First-principles data

[r2SCAN meta-GGA] Al diffusion along the Σ9 (221)[1-10] symmetric tilt grain boundary in fcc Rh (remark: this method missed its lab check): energy change on segregation from the lowest-energy site in bulk Rh (negative if energetically favourable) = -0.09 eV